Computed values

Si diffusion step via Si(0)–Si(2+)–O at the Si(001)–SiO₂ interface with roughness (entry 30, with Si–Si distance 2.35 Å and Si–O–Si angle 144°) | HSE06 (CP2K, on relaxed structures) | formation energy referenced to the atom in crystalline Si 4.33 eV